Calculated properties

formula  space group  theory  density-of-states mass of conduction electrons [mₑ]  CB effective density of states at 300 K [per cm³]  gap to the next-higher conduction band [eV]  hole effective mass m$_{h}$* [mₑ]  effective hole mass for density of states calculations [mₑ]  valence-band effective DOS at 300 K [per cm³]
V$_{2}$LiKO$_{6}$  C2/c, monoclinic  DFT-r2SCAN  8.9  6.6e+20  0.02  10  11  9.1e+20